Calculated properties

| formula | symmetry | system | method | remark | result |
|---|---|---|---|---|---|
| Cd$_2$PbO$_4$ | Pbam | - | SevenNet-l3i5 (machine-learned potential) | - | shear modulus (Hill average) 33.46 GPa; Young's modulus (Hill average) 91.05 GPa; Poisson's ratio (Hill average) 0.360; longitudinal speed of sound in a polycrystal 4.291 km/s; transverse speed of sound in a polycrystal 2.004 km/s; elastic Debye temperature 277.9 K |
| CdCrRh2 | P4/mmm | - | PET-OMat-S (machine-learned potential) | - | shear modulus (Hill average) 44.96 GPa; Young's modulus (Hill average) 118.8 GPa; elastic constant C11 196.6 GPa; elastic constant C12 25.06 GPa; elastic constant C13 140.9 GPa; elastic constant C33 208.2 GPa |
| Al$_5$As$_4$Sb | R$\bar{3}$m | - | PET-OMAD-S (machine-learned potential) | - | shear modulus (Hill average) 35.12 GPa; Young's modulus (Hill average) 91.06 GPa; elastic constant C11 123.0 GPa; elastic constant C12 51.02 GPa; elastic constant C13 52.34 GPa; elastic constant C33 114.2 GPa |
| L12 HfPt$_3$ | Pm$\bar{3}$m | - | PET-OMat-S (machine-learned potential) | - | shear modulus (Hill average) 99.92 GPa; Young's modulus (Hill average) 261.5 GPa; elastic constant C11 324.6 GPa; elastic constant C12 179.3 GPa; elastic constant C44 123.7 GPa; Poisson's ratio (Hill average) 0.309 |
| CuPtAl$_{12}$ | R$\bar{3}$ | - | MACE-MPA-0 (machine-learned potential) | - | shear modulus (Hill average) 20.14 GPa; Young's modulus (Hill average) 56.43 GPa; elastic constant C11 119.1 GPa; elastic constant C12 81.46 GPa; elastic constant C13 84.35 GPa; elastic constant C33 114.8 GPa |
| Ca3AsBrCl2 | P4/mmm | on the lattice of Ca3PBrCl2 | BLYP | - | shear modulus (Hill average) 24.36 GPa; Young's modulus (Hill average) 60.41 GPa; elastic constant C11 83.33 GPa; elastic constant C12 14.33 GPa; elastic constant C13 15.20 GPa |
| Nb3Ru5Co4 | Pmmm | - | MACE-MPA-0 (machine-learned potential) | - | shear modulus (Hill average) 90.95 GPa; Young's modulus (Hill average) 242.9 GPa; Poisson's ratio (Hill average) 0.335; longitudinal speed of sound in a polycrystal 5.975 km/s; transverse speed of sound in a polycrystal 2.975 km/s; elastic Debye temperature 415.0 K |
| C$_{26}$H$_{17}$I$_2$NO$_4$ | P$\bar{1}$ | - | rVV10 | - | shear modulus (Hill average) 2.89 GPa; Young's modulus (Hill average) 7.99 GPa; Poisson's ratio (Hill average) 0.380 |
| Na2Pt3O4 | Immm | - | MACE-MPA-0 (machine-learned potential) | - | shear modulus (Hill average) 26.55 GPa; Young's modulus (Hill average) 73.27 GPa; Poisson's ratio (Hill average) 0.380; longitudinal speed of sound in a polycrystal 3.698 km/s; transverse speed of sound in a polycrystal 1.627 km/s; elastic Debye temperature 233.8 K |
| MnCrP2 | P63/mmc | on the lattice of MnWP2 | PET-OMat-S (machine-learned potential) | - | shear modulus (Hill average) 62.69 GPa; Young's modulus (Hill average) 118.7 GPa; elastic constant C11 84.21 GPa; elastic constant C12 -16.57 GPa; elastic constant C13 26.02 GPa; elastic constant C33 105.9 GPa |
| Na$_2$LiAg$_3$C$_6$ | R32 | - | PET-OMat-S+D3(BJ) (machine-learned potential) | - | shear modulus (Hill average) 13.59 GPa; Young's modulus (Hill average) 35.47 GPa; elastic constant C11 25.18 GPa; elastic constant C12 18.24 GPa; elastic constant C13 -6.41 GPa; elastic constant C33 308.6 GPa |
| MoCo$_3$Si$_5$ | I$\bar{4}$m2 | - | GFN1-xTB (tight binding) | - | shear modulus (Hill average) 51.08 GPa; Young's modulus (Hill average) 138.4 GPa; elastic constant C11 233.0 GPa; elastic constant C12 113.4 GPa; elastic constant C13 130.9 GPa; elastic constant C33 215.5 GPa |
| S$_7$O$_6$F$_{30}$ | R$\bar{3}$ | - | rVV10 | - | shear modulus (Hill average) 6.84 GPa; Young's modulus (Hill average) 17.27 GPa; elastic constant C11 20.05 GPa; elastic constant C12 4.33 GPa; elastic constant C13 5.77 GPa |
| Zr3Nb3Ge2Si | P-62m | - | SevenNet-0 (machine-learned potential) | - | shear modulus (Hill average) 37.91 GPa; Young's modulus (Hill average) 104.9 GPa; elastic constant C11 202.8 GPa; elastic constant C12 130.3 GPa; elastic constant C13 121.6 GPa; elastic constant C33 199.8 GPa |
| Fe$_4$CoNi$_3$ | P4/mmm | - | EAM (force field) | - | shear modulus (Hill average) 49.82 GPa; Young's modulus (Hill average) 133.6 GPa; elastic constant C11 255.2 GPa; elastic constant C12 37.12 GPa; elastic constant C13 125.8 GPa; elastic constant C33 169.3 GPa |
| Mg$_4$AuCu$_2$Al | C2/m | - | PET-OMat-S (machine-learned potential) | doubtful | shear modulus (Hill average) 20.83 GPa; Young's modulus (Hill average) 56.51 GPa; Poisson's ratio (Hill average) 0.356; longitudinal speed of sound in a polycrystal 4.135 km/s; transverse speed of sound in a polycrystal 1.952 km/s; elastic Debye temperature 254.2 K |